DFT (r2SCAN) predicts that a (10-13)-oriented surface of ordered MgHf0.5Zr1.5N3 [P3m1] has a surface energy γ of 1.9 J m⁻².
DFT (r2SCAN) predicts that the (011) surface of Be2Mn2Al3Rh5Se16 [P2/m] has a surface energy γ of 0.7 J m⁻².
DFT (r2SCAN) predicts that a (11-1)-oriented surface of SnHfO4 [P2/c] has a surface energy γ of 1.4 J m⁻².
DFT (r2SCAN) predicts that a (100)-oriented surface of IrHo2 [Pnma] has a surface energy γ of 1.2 J m⁻².